| formula | symmetry | system | functional | remark | result |
|---|---|---|---|---|---|
| monoclinic Cu₅Ge | C2/m | Ge_{Cu}⁰ defect (site 2 of 3), calculated in a cell of 36 atoms | HSE06 | - | density of states within about 0.4 eV of the Fermi energy 0.221 states/eV per atom |
| cubic Nb₂F₅ | Im-3m | - | PBEsol | doubtful: the average over energy may be far from the value at the Fermi level itself, and can even change the other way | density of states within about 0.4 eV of the Fermi energy 0.134 states/eV per atom |
| hexagonal MoTiS₂Te₂ | P-6m2 | - | LDA | - | density of states within about 0.4 eV of the Fermi energy 0.596 states/eV per atom; maximum local spin moment 0.000 Bohr magnetons |
| trigonal Nb₄Ta₂C₃N₃ | P-3m1 | Cᵢ⁰ defect, calculated in a cell of 48 atoms | PBEsol | - | density of states within about 0.4 eV of the Fermi energy 0.329 states/eV per atom |
| GaB4P5 | R3m | neutral Ga interstitial, 40-atom cell | PBEsol | doubtful: the average over energy may be far from the value at the Fermi level itself, and can even change the other way | density of states within about 0.4 eV of the Fermi energy 0.090 states/eV per atom |
| Pt11Al5 | P2/m | Ir substituting for Pt (site 1 of 7), 1 in 22 | r2SCAN | - | density of states within about 0.4 eV of the Fermi energy 0.354 states/eV per atom |
| β1-AlCu₃ | Fm-3m | Au_{Al} defect, substituted fraction x = 1/8 | vdW-DF2 | - | density of states within about 0.4 eV of the Fermi energy 0.264 states/eV per atom |
| trigonal YBa₃Sb₂O₉ | P-3m1 | - | LDA | - | density of states within about 0.4 eV of the Fermi energy 0.086 states/eV per atom |
| tetragonal Pt₉MnLa₂ | P4/mmm | Mn_{Pt}⁰ defect (site 1 of 4), calculated in a cell of 24 atoms | TM | - | density of states within about 0.4 eV of the Fermi energy 0.585 states/eV per atom; spin polarization near the Fermi level 18.25 %; total spin moment ms of the cell 13.53 Bohr magnetons; maximum local spin moment 3.905 Bohr magnetons |
| hexagonal CoMnGe | P6₃/mmc | W_{Ge} defect, substituted fraction x = 1/12 | PBEsol | - | density of states within about 0.4 eV of the Fermi energy 0.841 states/eV per atom; spin polarization near the Fermi level -13.70 %; total spin moment ms of the cell 30.21 Bohr magnetons; maximum local spin moment 2.527 Bohr magnetons |
| rhombohedral Cr₇V₆ | R-3m | - | HSE06 | - | density of states within about 0.4 eV of the Fermi energy 0.613 states/eV per atom |
| triclinic MoTaZr₂C₄ | P1 | Nb_{Ta} defect, substituted fraction x = 1/4 | r2SCAN | doubtful: the cells may differ in a second way, such as a distortion that only some of them made, so their differences needn't come from the stated change | density of states within about 0.4 eV of the Fermi energy 0.321 states/eV per atom |
| tetragonal Nb₂Hf₂CN₃ | P4/mmm | Va_{N}⁰ defect (next to 4 Hf and 2 Nb), calculated in a cell of 32 atoms | HSE06 | - | density of states within about 0.4 eV of the Fermi energy 0.316 states/eV per atom |
| cubic PtIrGe | F-43m | Pd_{Pt} defect, substituted fraction x = 1/8 | r2SCAN+SOC | - | density of states within about 0.4 eV of the Fermi energy 0.351 states/eV per atom |
| Sn2GeSi2 | C2/m | In substituting for Ge, 1 in 6 | PBEsol | - | density of states within about 0.4 eV of the Fermi energy 0.173 states/eV per atom |
| Zr2Ir2CoNiAl2 | P-4m2 | neutral Zr vacancy, 32-atom cell | PBEsol | - | density of states within about 0.4 eV of the Fermi energy 0.580 states/eV per atom; spin polarization near the Fermi level 8.11 %; maximum local spin moment 0.890 Bohr magnetons |
| L11 CuPt | - | Sn_{Pt} defect, substituted fraction x = 1/16 | r2SCAN+rVV10 | - | density of states within about 0.4 eV of the Fermi energy 0.464 states/eV per atom |
| Ir2Si | Pnma | Zn substituting for Si, 1 in 8 | LDA | - | density of states within about 0.4 eV of the Fermi energy 0.502 states/eV per atom |
| PdAuO2 | P63/mmc | Cu substituting for Au, 1 in 8 | HSE06 | - | density of states within about 0.4 eV of the Fermi energy 0.425 states/eV per atom |
| orthorhombic CrV₅ | Cmmm | Va_{V}⁰ defect (site 1 of 3), calculated in a cell of 24 atoms | LDA | - | density of states within about 0.4 eV of the Fermi energy 1.444 states/eV per atom |
| Ca2Rh4NiB4 | Fmmm | Zr substituting for Ca, 1 in 8 | HSE06 | - | density of states within about 0.4 eV of the Fermi energy 0.166 states/eV per atom |
| 6R-TaS2 | R3m | Li substituting for Ta (site 2 of 2), 1 in 8 | r2SCAN+D3(BJ) | - | density of states within about 0.4 eV of the Fermi energy 0.441 states/eV per atom |
| trigonal SnRuU | P31m | In_{Sn} defect, substituted fraction x = 1/9 | AM05 | - | density of states within about 0.4 eV of the Fermi energy 1.920 states/eV per atom; spin polarization near the Fermi level 57.17 %; total spin moment ms of the cell 11.21 Bohr magnetons; maximum local spin moment 1.414 Bohr magnetons |
| trigonal PtZrSe₂Te₂ | P-3m1 | - | rVV10 | - | density of states within about 0.4 eV of the Fermi energy 0.375 states/eV per atom |
| cubic Co₇Mn | Fm-3m | Heᵢ⁰ defect, calculated in a cell of 32 atoms | r2SCAN | - | density of states within about 0.4 eV of the Fermi energy 0.706 states/eV per atom; spin polarization near the Fermi level -59.62 %; total spin moment ms of the cell 63.57 Bohr magnetons; maximum local spin moment 3.397 Bohr magnetons |
| trigonal AlIn₂As₃ | P-3m1 | Al_{As}⁰ defect (next to 6 In), calculated in a cell of 24 atoms | LDA | - | density of states within about 0.4 eV of the Fermi energy 0.421 states/eV per atom |
| monoclinic ZrHf₆CN₆ | Cm | O_{N} defect (site 2 of 6), substituted fraction x = 1/18 | HSE03 | - | density of states within about 0.4 eV of the Fermi energy 0.245 states/eV per atom |
| La5YSb6 | C2/m | neutral Cu interstitial, 36-atom cell | r2SCAN+SOC | - | density of states within about 0.4 eV of the Fermi energy 0.149 states/eV per atom |
| corundum-type divanadium trioxide | R-3c | C_{O} defect, substituted fraction x = 1/24 | PBEsol | doubtful: the cell isn't fully relaxed | density of states within about 0.4 eV of the Fermi energy 0.548 states/eV per atom; spin polarization near the Fermi level 29.14 %; total spin moment ms of the cell 15.73 Bohr magnetons; maximum local spin moment 0.959 Bohr magnetons |
| monoclinic Ni₂Ir₄WMo₅ | Cm | - | r2SCAN | - | density of states within about 0.4 eV of the Fermi energy 0.785 states/eV per atom; ΔH_mix relative to Mo₃Ir₂Ni (P-6m2) and W₃Ir₂Ni (P-6m2) 0.336 meV/atom |
| hexagonal Pb₃Zr₅P | P6₃/mcm | - | r2SCAN+SOC | - | density of states within about 0.4 eV of the Fermi energy 0.520 states/eV per atom |
| cubic strontium ferrate(IV) | - | - | r2SCAN | doubtful | density of states within about 0.4 eV of the Fermi energy 0.154 states/eV per atom; spin polarization near the Fermi level 1.90 % |